DFT results

Q: What does r2SCAN+rVV10 give for the strontium iridium antimonide SrIrSb2 (space group Immm, No. 71)?
A: The heat of formation is -0.70 eV/atom.

Task: estimate the r2SCAN+rVV10 result for C3H12N12O2 (space group P-1, No. 2).
Answer: heat of formation -0.03 eV/atom